Simulation summary

DFT-PBEsol run on Mg4Rh2Ag3 (space group P-3m1), (10-10) surface, 7.7 Å film finished: E_vac − E_F = 4.0 eV
vdW-DF3-opt1 run on Ti4NO (space group I41md), (110)-oriented surface, thickness t = 12.3 Å (remark: doubtful: the cells may differ in a second way, such as a distortion that only some of them made, so their differences needn't come from the stated change) finished: E_vac − E_F = 3.6 eV
DFT-PBEsol run on La3Pt4Ge2 (space group C2/m), (110)-oriented surface, thickness t = 8.0 Å finished: E_vac − E_F = 3.4 eV
DFT-PBEsol run on W4Mo4Cr (space group Fmmm), (010)-oriented surface, thickness t = 18.7 Å finished: E_vac − E_F = 4.4 eV
DFT-PBEsol run on Y2Sc4Sn3O2 (space group I4/mmm), (101)-oriented surface, thickness t = 4.3 Å finished: E_vac − E_F = 2.9 eV
DFT-PBEsol run on Ti6Sn2O (space group Fm-3m), (111) surface, 19.1 Å film finished: E_vac − E_F = 4.3 eV
DFT-PBEsol run on SrLa2P (space group R3m), (11-20)-oriented surface, thickness t = 6.1 Å finished: E_vac − E_F = 2.6 eV
MS1 run on YPt3P (space group I4mm), (100) surface, 7.9 Å film finished: E_vac − E_F = 4.1 eV
v2-sregTM run on Hf2WGa2 (space group P4/mbm), (100) surface, 6.9 Å film finished: E_vac − E_F = 3.9 eV
HISS run on Ba3Zn4Ge2 (space group C2/m), (110) surface, 12.4 Å film finished: E_vac − E_F = 3.1 eV
rMS-RPBEl run on ZrTa5Ru6 (space group P2/m), (001)-oriented surface, thickness t = 13.6 Å finished: E_vac − E_F = 4.5 eV
DFT-HSE06 run on Sc3Cu (space group Immm), (010)-oriented surface, thickness t = 9.5 Å finished: E_vac − E_F = 3.3 eV
HSEsol run on SrRhGa3 (space group I4mm), (100)-oriented surface, thickness t = 13.0 Å finished: E_vac − E_F = 3.6 eV
DFT-HSE06 run on CaPtAl4 (space group Cmcm), (110)-oriented surface, thickness t = 8.1 Å (remark: doubtful: the cells may differ in a second way, such as a distortion that only some of them made, so their differences needn't come from the stated change) finished: E_vac − E_F = 3.8 eV
DFT (LDA) run on Ir2B3 (space group P63/mmc), (10-10) surface, 10.7 Å film finished: E_vac − E_F = 5.5 eV
DFT-HSE06 run on La2Pd2Cu (space group Immm), (100)-oriented surface, thickness t = 4.5 Å finished: E_vac − E_F = 2.9 eV
r2SCAN+rVV10 run on Sc2CoAs (space group Amm2), (010)-oriented surface, thickness t = 10.7 Å finished: E_vac − E_F = 4.0 eV
vdW-DF run on CoTi2S4 (space group C2/m), (010) surface, 6.6 Å film finished: E_vac − E_F = 4.7 eV
DFT-PBEsol run on Hf2BN (space group Cmcm), (100)-oriented surface, thickness t = 8.3 Å finished: E_vac − E_F = 4.0 eV
DFT-r2SCAN run on Fe2Co4CGe2 (space group I4/mmm), (101)-oriented surface, thickness t = 12.4 Å (remark: doubtful) finished: E_vac − E_F = 4.7 eV
DFT-r2SCAN run on LaAgZn2 (space group Fm-3m), (110) surface, 7.2 Å film finished: E_vac − E_F = 3.3 eV
DFT-r2SCAN run on PtNi2, (001) surface slab, roughly 11 angstroms thick finished: E_vac − E_F = 5.3 eV
DFT-r2SCAN run on Y4RuPt3 (space group P4/mmm), (110)-oriented surface, thickness t = 7.3 Å finished: E_vac − E_F = 3.5 eV
DFT-HSE06 run on Sc4AuSe3 (space group P2/c), (110)-oriented surface, thickness t = 9.8 Å finished: E_vac − E_F = 3.1 eV